| crystal | case | functional | remark | result |
|---|---|---|---|---|
| hydroxyl-covered β-Ga$_2$O$_3$(010) slab with 5.8 terminal and 5.8 bridging OH per nm² of surface | C atom (in C4H12N2Sn; bonded to 3 H and N; one of 4 alike) of the adsorbed product of the step O-H* + O-Sn(NMe2)3* → (O)2Sn(NMe2)2* + HNMe2 (earlier: Sn(NMe2)4 binds at O-H and loses NMe2 as HNMe2), coverage 0.73 × 10¹⁴ cm⁻² | r2SCAN+rVV10 | the product may have lower forms | shortest C–H bond length 1.10 Å; C-H bond length (max) 1.11 Å; C-N bond distance 1.45 Å; vertical offset Δz from the highest non-H atom of the pre-adsorption surface 1.0 Å |
| clean (111) surface of Cu$_2$O | C atom (in C11H19O2; bonded to 3 H and C; one of 6 alike) of reacted 2,2,6,6-tetramethyl-3,5-heptanedione (enol) (split into C11H19O2 (on Cu) and H (on O)), coverage 0.81 × 10¹⁴ cm⁻² | r2SCAN+rVV10 | another termination may be more stable; the surface is metastable, as it has a lower form; includes a rearrangement of the slab; other products may be lower | shortest C–H bond length 1.09 Å; C-H bond length (max) 1.10 Å; length of the C–C bond 1.53 Å; vertical offset Δz from the highest non-H atom of the pre-adsorption surface 2.4 Å |
| clean Mo(110) | C atom (bonded to 3 H and C; one of 6 alike) of intact adsorbed SiH2(NHtBu)2, coverage 0.65 × 10¹⁴ cm⁻² | r2SCAN+rVV10 | at best metastable, as a reacted form is lower | shortest C–H bond length 1.09 Å; C-H bond length (max) 1.11 Å; length of the C–C bond 1.52 Å; vertical offset Δz from the highest non-H atom of the pre-adsorption surface 3.2 Å |
| p(2×2) asymmetric-dimer phase of clean Si$_{0.5}$Ge$_{0.5}$(100) | C atom (bonded to 2 H and 2 C; one of 2 alike) of intact adsorbed Ru(EtCp)2, coverage 0.82 × 10¹⁴ cm⁻² | r2SCAN+rVV10 | one random arrangement of the alloy; partly dissociated, with a bond stretched by over 18% | shortest C–H bond length 1.09 Å; C-H bond length (max) 1.10 Å; lower end of the C–C bond-length range 1.49 Å; max. C-C bond distance 1.53 Å; vertical offset Δz from the highest non-H atom of the pre-adsorption surface 2.4 Å |
| hydroxylated (001) face of monoclinic-phase HfO$_2$ bearing 7.6 bridging OH groups per square nanometer | C atom (in C7H11HfN; bonded to 3 H and N; one of 2 alike) of the adsorbed product of the step O-H* + O-Hf(C5H5)(NMe2)2* → (O)2Hf(C5H5)(NMe2)* + HNMe2 (earlier: HfCp(NMe2)3 binds at O-H and loses NMe2 as HNMe2), coverage 0.95 × 10¹⁴ cm⁻² | r2SCAN+rVV10 | the product may have lower forms | shortest C–H bond length 1.09 Å; C-H bond length (max) 1.10 Å; C-N bond distance 1.46 Å; vertical offset Δz from the highest non-H atom of the pre-adsorption surface 1.6 Å |
| α-cristobalite SiO2(101) with 4.9 single silanols per nm² | C atom (in C6H8Ir; bonded to 2 H and 2 C; one of 2 alike) of the adsorbed product of the step O-H* + Ir(MeCp)(chd) → O-Ir(chd)* + MeCpH (chd = 1,3-cyclohexadiene), coverage 0.61 per nm² | r2SCAN+rVV10 | the product may have lower forms | shortest C–H bond length 1.09 Å; C-H bond length (max) 1.10 Å; lower end of the C–C bond-length range 1.51 Å; max. C-C bond distance 1.54 Å; vertical offset Δz from the highest non-H atom of the pre-adsorption surface 2.0 Å |
| clean α-Al$_2$O$_3$(0001) | C atom (bonded to 3 H and N; C-N 1.49 Å; one of 2 alike) of intact adsorbed Ta(NMe2)5, coverage 0.73 × 10¹⁴ cm⁻² | r2SCAN+rVV10 | partly dissociated, with a bond stretched by over 18%; at best metastable, as a reacted form is lower | shortest C–H bond length 1.09 Å; C-H bond length (max) 1.10 Å; vertical offset Δz from the highest non-H atom of the pre-adsorption surface 2.7 Å |
| Ru(0001) slab with H adatoms in threefold fcc sites at full monolayer coverage | C atom (bonded to 3 H and N; one of 3 alike) of intact adsorbed AlH3(NMe3), coverage 0.99 × 10¹⁴ cm⁻² | r2SCAN+rVV10 | - | shortest C–H bond length 1.09 Å; C-H bond length (max) 1.10 Å; C-N bond distance 1.48 Å; vertical offset Δz from the highest non-H atom of the pre-adsorption surface 4.7 Å |